crystal; space group; system; method; remark; conduction-band effective mass [m_e]
CdF2 (cadmium(II) fluoride); -; free-standing 2D crystal; DFT-LDA; -; 0.55
AlGaInAs3; Cm, monoclinic; uniaxial [001] strain of -1%; GGA-PBEsol; -; 0.04
Pb2SSe; P3m1, trigonal; -; GGA-PBEsol; -; 0.28
LaYSc2O6; P4/mmm; -; GGA-PBE; -; 0.61
TiZn2GeO6; R3, rhombohedral; -; PBE+U; -; 0.44
Al2GaP3; I-4m2, tetragonal; -; rSCAN; doubtful; 0.34
BaFe2TiO6; R3; +1% uniaxial strain along [0001]; r²SCAN; doubtful; 4.67
ScInCu2O4; P2/m, monoclinic; -; GGA-PBEsol; -; 0.66
VTaO5; P21/m, monoclinic; (001) biaxial strain, ε = +2.4%; GGA-PBE; -; 2.94
orthorhombic lanthanum dititanate; Cmc21, orthorhombic; (001)-plane biaxial strain: -2.25%, cell clamped out of plane; GGA-PBE; -; 1.69
Cd4ZnTe5; Imm2; -4.5% biaxial strain in the (001) plane, other dimensions held; GGA-PBE; -; 0.07
WHfO5; Pmn21, orthorhombic; -; GGA-PBE; -; 0.68
2H-tungsten(IV) selenide; P63/mmc, hexagonal; -; GFN1-xTB (tight binding); -; 0.56
ZnTa2O6 (zinc tantalate); P42/mnm, tetragonal; -; GGA-PBEsol; -; 0.92
SnGeSTe; R3m, rhombohedral; applied [1-100]–[0001] shear of +1.12%; r2SCAN+rVV10; -; 0.20
SnSiO4; P21, monoclinic; -; GGA-PBE; -; 0.60
Ga2AlAs3; P3m1; -2.25% biaxial strain in the (0001) plane, other dimensions held; GGA-PBEsol; -; 0.07
InGa3O6; Cm; -3% uniaxial strain along [100]; GLLB-SC; -; 0.27
LiInSe2; Pna21; -1% biaxial strain in the (010) plane; r2SCAN+rVV10; -; 0.25
Li4H4SeSO10; P1; -1% uniaxial strain along [100]; GGA-PBEsol; -; 1.11
MgZnSn4O10; Amm2; -; DFT-LDA; -; 0.24
Al2SeS; P-6m2; -; vdW-DF; -; 0.58
chalcopyrite ZnGeAs2; I-42d; -1% biaxial strain in the (110) plane; GGA-PBEsol; doubtful: the gap is so narrow that the bands may be inverted; 0.02
ZrGeSiO6; P2, monoclinic; at 10 GPa; GGA-PBE; -; 0.64
Hf2SrBaO6; Pmm2, orthorhombic; (100)-plane biaxial strain: +3%, cell clamped out of plane; PBE+rVV10L; -; 0.86
Al2LuLaO6; Pmma, orthorhombic; (010)-plane biaxial strain: -3.6%, cell clamped out of plane; GGA-PBE; -; 0.72
AlGa2ScN4; P3m1, trigonal; -; GGA-PBEsol; -; 0.25
Sn2CdZnO6; R3, rhombohedral; -; r²SCAN; -; 0.21
Al3P2As; P3m1, trigonal; -; SCAN; -; 0.32
Mg3H4O5; P-3m1, trigonal; +2% axial strain along [1-100] at fixed cross-section; rev-vdW-DF2; -; 0.43
InBN2; P3m1, trigonal; -; r²SCAN; -; 0.20
Al3ScO6; Cm, monoclinic; -; GGA-PBE; -; 0.40